First-principles data

Q: What does hybrid DFT (HSE06) give for YNiCu intermetallic (space group Pmma)?
A: The electronic density of states near the Fermi level (within about 0.2 eV) is 0.462 states/eV per atom.

Q: What does HSE12 give for Nb3Mn intermetallic (space group P4/nmm) (remark: not the ground state)?
A: The electronic density of states near the Fermi level (within about 0.2 eV) is 0.725 states/eV per atom, the spin polarization around the Fermi energy is -19.66 % and the largest atomic spin magnetic moment is 4.308 μ_B.